DFT results

Mo2S8Ti in P-3m1, #164 (at 2 GPa) was studied in r²SCAN+D3(BJ), where its volume change equals -6.810 %. Au2In2Sb in P3m1, #156 (at 2 GPa) was studied in DFT (r2SCAN), where its volume change equals -2.854 %.